Simulation summary

The reaction MoCl5 → MoCl4* + Cl* at a full inhibitor layer of pyridine (bound by pyridine → pyridine*; 2.5 per nm²), less one molecule per cell, on Ru(0001) (clean surface) (surface cell area 1.57 nm²) was studied in r2SCAN+rVV10 (remark: not checked against measurements), where its transition-state level, with the zero of energy at the separated reactants equals -5.89 eV, its activation energy Ea referenced to the adsorbed state equals 0.10 eV, its increase in TS energy caused by the inhibitor, relative to the uninhibited surface, each at its best site equals -0.07 eV and its ΔEr for forming the adsorbed products from the non-interacting reactants equals -6.35 eV.
Within rev-vdW-DF2//r2SCAN+rVV10, the reaction C-H* + RuO4 → C-(RuO4·H)* at a full inhibitor layer of (dimethylamino)trimethylsilane (bound by SiMe3(NMe2) + H* → SiC3H9* + C2H7N; 0.7 per nm²) on methylated amorphous SiO2 (a model of SiOCH), with 2.8 Si-CH3 and 1.4 OH per nm² (1.45 nm² cell) (remark: not checked against measurements; one patch of a glass that a learned potential made; the slab may have a lower form) is found to have a transition-state level, with the zero of energy at the separated reactants of 0.84 eV, an activation energy Ea referenced to the adsorbed state of 1.32 eV, an increase in TS energy caused by the inhibitor, relative to the uninhibited surface, each at its best site of 0.02 eV and a ΔEr for forming the adsorbed products from the non-interacting reactants of -0.58 eV.
Within optB88-vdW//r2SCAN+rVV10, the reaction O-H* + Ru(tmm)(CO)3 → O-Ru(CO)3(tmm·H)* (Ru(tmm)(CO)3 = tricarbonyl(trimethylenemethane)ruthenium) at a full inhibitor layer of bis(dimethylamino)dimethylsilane (bound by SiMe2(NMe2)2 + H* → SiC4H12N* + C2H7N; 1.8 per nm²) on amorphous Al₂O₃ surface bearing 7.2 OH groups per nm² (surface cell area 1.11 nm²) (remark: not checked against measurements; an unconfirmed saddle; one patch of a glass that a learned potential made; the slab has a lower form) is found to have a transition-state level, with the zero of energy at the separated reactants of 0.85 eV, an activation energy Ea referenced to the adsorbed state of 1.57 eV and an increase in TS energy caused by the inhibitor, relative to the uninhibited surface, each at its best site of 0.46 eV.
The reaction MoO2Cl2 → MoO2Cl* + Cl* at a full inhibitor layer of butylphosphonic acid (bound by BuPO3H2 → PC4H10O3* + ½ H2; 5.4 per nm²) on bare Cu(111) (1.48 nm² cell) was studied in rev-vdW-DF2//r2SCAN+rVV10 (remark: not checked against measurements; from a constrained structure, not a true saddle; includes a rearrangement of the surface; the inhibitors move aside, over an unknown barrier; the top may be a constrained point on the way into the layer), where its transition-state level, with the zero of energy at the separated reactants equals 2.06 eV and its increase in TS energy caused by the inhibitor, relative to the uninhibited surface, each at its best site equals 2.82 eV.
Within r2SCAN+rVV10, the reaction MoO2Cl2 → MoO2Cl* + Cl* at a full inhibitor layer of 3-hexyne (bound by hexyne → C6H9* + ½ H2; 2.8 per nm²), less one molecule per cell, on clean (100)-oriented TiN surface (surface cell area 1.78 nm²) (remark: not checked against measurements; its electronic state is in doubt) is found to have a transition-state level, with the zero of energy at the separated reactants of -3.58 eV, an activation energy Ea referenced to the adsorbed state of 0.69 eV, an increase in TS energy caused by the inhibitor, relative to the uninhibited surface, each at its best site of 0.37 eV and a ΔEr for forming the adsorbed products from the non-interacting reactants of -3.60 eV.
Within optB88-vdW//r2SCAN+rVV10, the reaction Mo(NMe2)4 → Mo(NMe2)3* + NMe2* (Mo(NMe2)4 = tetrakis(dimethylamido)molybdenum) at a full inhibitor layer of acetic acid (bound by AcOH → C2H3O2* + ½ H2; 7.4 per nm²), less one molecule per cell, on W(110) (clean surface) (surface cell area 1.48 nm²) (remark: not checked against measurements; from a constrained structure, not a true saddle; the inhibitors move aside, over an unknown barrier) is found to have a transition-state level, with the zero of energy at the separated reactants of 3.70 eV, an activation energy Ea referenced to the adsorbed state of 4.30 eV and an increase in TS energy caused by the inhibitor, relative to the uninhibited surface, each at its best site of 7.87 eV.
The reaction O-H* + HfCp(NMe2)3 → O-Hf(C5H5)(NMe2)2* + HNMe2 (HfCp(NMe2)3 = (cyclopentadienyl)tris(dimethylamido)hafnium) at a full inhibitor layer of benzenethiol (bound by PhSH + OH* → C6H5S* + H2O; 4.2 per nm²) on amorphous HfO₂ surface bearing 6.7 OH groups per nm² (surface cell area 1.19 nm²) was studied in rev-vdW-DF2//r2SCAN+rVV10 (remark: not checked against measurements; a higher saddle may lie on the way; a surface atom is drawn up, over an unknown barrier; an unconfirmed saddle; one patch of a glass that a learned potential made), where its transition-state level, with the zero of energy at the separated reactants equals 2.64 eV, its activation energy Ea referenced to the adsorbed state equals 3.38 eV and its increase in TS energy caused by the inhibitor, relative to the uninhibited surface, each at its best site equals 4.04 eV.
Within rev-vdW-DF2//r2SCAN+rVV10, the reaction Mo(CO)6 → MoC6O6(NH2)* (in which the surface's Si-N bond parts, with what it took from the surface in brackets) at a full inhibitor layer of butanoic acid (bound by nPrCOOH + NH2* → C4H7O2* + NH3; 4.3 per nm²), less one molecule per cell, on amorphous Si3N4 with 4.3 NH2 and 4.3 NH per nm² (1.16 nm² cell) (remark: not checked against measurements; its edge-sharing tetrahedra may be unusually reactive; one patch of a glass that a learned potential made; the slab has a lower form) is found to have a transition-state level, with the zero of energy at the separated reactants of 1.31 eV, an activation energy Ea referenced to the adsorbed state of 1.85 eV, an increase in TS energy caused by the inhibitor, relative to the uninhibited surface, each at its best site of 0.28 eV and a ΔEr for forming the adsorbed products from the non-interacting reactants of -0.13 eV.
The reaction Ru(EtCp)2 → C14H17Ru* + H* (by C-H scission; Ru(EtCp)2 = bis(ethylcyclopentadienyl)ruthenium) at a full inhibitor layer of aniline (bound by aniline → C6H6N* + ½ H2; 2.6 per nm²) on Mo(110) (clean surface) (surface cell area 1.54 nm²) was studied in rev-vdW-DF2//r2SCAN+rVV10 (remark: not checked against measurements; an unconfirmed saddle), where its transition-state level, with the zero of energy at the separated reactants equals 1.91 eV, its activation energy Ea referenced to the adsorbed state equals 2.60 eV and its increase in TS energy caused by the inhibitor, relative to the uninhibited surface, each at its best site equals 4.61 eV.